At the mBEEF level, Ni₂CuMg₃ (P3̄m1, trigonal) shows a density of states within about 0.2 eV of the Fermi level of 0.470 states/eV per atom. At the rMS-RPBEl level, SnGe7 (P-4m2) shows a volume of 24.9 Å³ per atom. At the PET-OMAD-S (machine-learned potential) level, RbBeP (P6̄m2, hexagonal) shows a volume of 21.7 Å³ per atom. At the HSE level, EuScZn₄ (Pmmm, orthorhombic) shows a volume of 20.2 Å³ per atom. According to GGA-PBEsol, SnPt₃Ge₂ (P6/mmm, hexagonal) has a formation energy of -0.24 eV per atom. According to r²SCAN, half-Heusler NbIrSn has a bulk modulus of 188 GPa. At the SevenNet-0+D3(BJ) (machine-learned potential) level, Zn₂HfSnO₆ (R3, rhombohedral) (remark: without LO-TO splitting) shows a highest zone-center phonon frequency of 636 cm⁻¹. At the SevenNet-0+D3(BJ) (machine-learned potential) level, NaSbOCl4 (C2/m) shows a bulk modulus of 24 GPa. At the r2SCAN+D4 level, SrCu₂O₂ (I4₁/amd, tetragonal) (+0.8% [110] uniaxial strain) shows a lowest optical phonon at the zone centre (negative if imaginary) of 55.92 cm⁻¹ and a long-wavelength refractive index (mean over directions) of 2.362. According to GGA-PBEsol, Sr₂MgS₃ (P3̄m1, trigonal) has a volume of 23.3 Å³ per atom. According to LDA, ScPt2In (Cmcm) has a density of states within about 0.2 eV of the Fermi level of 0.479 states/eV per atom. At the vdW-DF2 level, Pd2PtSn (P4/mmm) (-4.5% biaxial strain in the (001) plane, other dimensions held) (remark: without LO-TO splitting) shows a highest zone-center phonon frequency of 197 cm⁻¹. At the evGW@r2SCAN level, Ba₂ZrHfO₆ (P4/mmm, tetragonal) shows a calculated band gap of 5.16 eV. At the GGA-PBEsol level, Ga₅Sb₃Te₃ (Pmm2, orthorhombic) shows a volume of 29.8 Å³ per atom. At the HSE level, SrPdPt2O6 (Cmmm) (+3% biaxial strain in the (100) plane) shows a lowest optical phonon at the zone centre (negative if imaginary) of 110.3 cm⁻¹. According to HSE, SnCGeSi5 (Pmm2) has a density of states within about 0.2 eV of the Fermi level of 0.048 states/eV per atom.